Simulation summary

According to r²SCAN+rVV10, trigonal ordered AgTe1.5S0.5 (P-3m1, No. 164) has a volume per atom of 24.3 Å3/atom.
According to r²SCAN+rVV10, orthorhombic RbLiCu2I4 (I222, No. 23) has a volume per atom of 34.9 Å3/atom.